Task: estimate the r²SCAN + T-matrix and Boltzmann transport result for a tungsten interstitial defect in wurtzite AlN [P6_3mc] (defect charge q = 0, n_def = 1 × 10^20 cm^-3, orientation-averaged) (remark: this method missed its lab check).
Answer: lattice thermal conductivity at 300 K with a boundary scattering length of 20 nm 22.1 W/(m K), lattice thermal conductivity at 300 K with a boundary scattering length of 100 nm 37.1 W/(m K) and lattice thermal conductivity at 300 K with a boundary scattering length of 1000 nm 51.6 W/(m K)

Q: What does r²SCAN+rVV10 give for the etch step (*O)SiF3 + CF2(g) → SiF3-CF2-*O (CF2 inserting into the Si-O back bond; once the site has reacted with 1 HF) on amorphous SiO2 surface with 4.1 fluorine atoms per square nanometer (at a site with one Si that starts bonded to F at 1.56, F at 1.57, F at 1.57 and O at 1.61 Å, whose 1.61 Å bond breaks, 1.45 nm² cell) (remark: one edge is a state of the slab's back; one patch of a glass that a learned potential made; one site of one small amorphous model; the surface is metastable, as it has a lower form)?
A: The highest occupied orbital energy of the initial slab on the absolute vacuum scale is -8.87 eV and the slab LUMO energy vs. vacuum before the reaction step is -2.41 eV.